Simulation summary

With DFT-r2SCAN, we obtain for a neutral S vacancy (site 2 of 8) in a sheet of TiMo4S8Se2 (30-atom cell) a z_max − z_min of the atomic positions of 3.374 angstrom, an average outward displacement of the defect's nearest neighbors of -0.027 angstrom and a max. displacement of host atoms of 0.128 angstrom.
With DFT-PBEsol, we obtain for Au2HgSiSTeSe2 in Cm a max. Γ phonon freq. (computed cell) of 489.6 cm⁻¹, an energy relative to the composition-weighted average of Au2HgSiSSe3 and Au2HgSiSTe3 in their Cm forms of 2.533 meV per atom, a Voigt–Reuss–Hill shear modulus of 9.03 GPa, a polycrystalline Young's modulus (Hill) of 25.05 GPa, a Poisson's ratio (Voigt–Reuss–Hill average) of 0.387 and a polycrystalline longitudinal sound velocity of 2.498 km/s.
With BEEF-vdW, we obtain for a (100) slab of CoTi2 in I4/mmm, No. 139 (11.8-Å-thick slab) (remark: doubtful: it includes the strain energy of another functional's geometry) a surface energy per unit area of 2.44 J m-2.
Calculations on FeRuP2 in Pmc2_1, No. 26 with DFT-r2SCAN yield a ΔE_f of -0.51 eV atom⁻¹.
Calculations on Nb substituting for In in phi-AgIn2 in I4/mcm (1 in 16) with r2SCAN+SOC yield an average DOS within approximately ±0.4 eV of the Fermi level of 0.449 states/eV per atom.
Calculations on a (010) slab of AlV3 in Cmmm, No. 65 (6.4-Å-thick slab) with DFT-r2SCAN yield a work function Φ of 4.72 eV.
With DFT-HSE06, we obtain for MgAl2SeS3 in Cm a compression modulus of 44 GPa.
Calculations on Au substituting for Lu in LuVO4 in C2/c (1 in 4) with DFT-HSE06 yield an a of 4.951 angstrom, a lattice parameter c of 11.48 angstrom, a mean distance between the dopant and its 8 nearest neighbours of 2.450 angstrom and a per-atom volume change ΔV/V_0 of 2.743 %.
Calculations on AlInZr2 in P4/mmm, No. 123 with DFT-PBEsol yield a theoretical band gap E_g of 0.00 eV.
Calculations on TaKCsBr4I2 in I-4m2, No. 119 with vdW-DF2 yield a cell volume per atom of 38.6 Å³/atom.
With DFT-r2SCAN, we obtain for a P-for-S substitution (site 1 of 3) in SnCuY3S7 in P6_3, No. 173 (substitution level 1/14) (remark: doubtful: the moment doesn't fit the electron count, so bands are partly filled on this k-mesh) a cell spin magnetic moment of 0.817 μ_B and a maximum site-projected spin moment of 0.210 μ_B.
With DFT-PBEsol, we obtain for a (010) slab of PtPd2Ge2 in Cmc2_1, No. 36 (20.4-Å-thick slab) a surface energy per unit area of 1.15 J m-2.
Calculations on Hf substituting for Nb in Ca2LaNbO6 in Pc (1 in 4) with DFT-PBEsol yield a cell spin magnetic moment of 0.999 μ_B and a maximum site-projected spin moment of 0.106 μ_B.
Calculations on the (101) surface of rutile SnO2 in P42/mnm (8.0 Å film) with HSEsol yield a theoretical band gap E_g of 2.21 eV. Experimentally, bulk SnO2 (P42/mnm) has a band gap of 3.64 eV.
With DFT (LDA), we obtain for GaCd2LiSe4 in I-42m, No. 121 (remark: doubtful: it includes the strain energy of another functional's geometry) a ΔE_f of -0.70 eV atom⁻¹.
Calculations on a Bi-for-Si substitution (4-fold site) in SnSi3CGe3 in Amm2, No. 38 (substitution level 1/12) with DFT-PBEsol yield an average DOS within approximately ±0.4 eV of the Fermi level of 0.284 states/eV per atom.
With PBEsol+SOC, we obtain for FeCo4Ni2 in Cm a theoretical band gap E_g of 0.00 eV.
Calculations on Sb substituting for Te (site 1 of 4) in Zr2TaNbTe8 in P-3m1 (1 in 24) with vdW-DF-C09 yield an average DOS within approximately ±0.4 eV of the Fermi level of 0.519 states/eV per atom.
Calculations on Ge substituting for C (site 3 of 3) in Ta6C3N in R3 (1 in 12) with DFT-r2SCAN yield an average DOS within approximately ±0.4 eV of the Fermi level of 0.362 states/eV per atom.
Calculations on Zr substituting for Sc in Sc2MoGa5 in I4mm (1 in 8) with DFT-r2SCAN yield a substitution energy of 0.23 eV.
Calculations on Li2TeCl6 in P-31m with rVV10 yield a cell volume per atom of 23.2 Å³/atom.
With DFT-PBEsol, we obtain for AlGaPd in I4mm, No. 107 a compression modulus of 132 GPa.
Calculations on an Ag-for-Si substitution in A15 trichromium silicide (substitution level 1/8) with DFT-PBEsol yield a substitution energy of 3.85 eV.
Calculations on an In-for-Nb substitution (7-fold site) in Nb3B4 in C2/m, No. 12 (substitution level 1/15) with r2SCAN+SOC (remark: doubtful: it includes the strain energy of another functional's geometry) yield a substitution energy of 3.98 eV.